Simulation summary

Al(CH3)BrCl adsorbed on Al-terminated D023-ZrAl3(110)
functional: rev-vdW-DF2
intra-adsorbate C–H bond length: 1.10 Å
intra-adsorbate Al–Cl bond length: 2.38 Å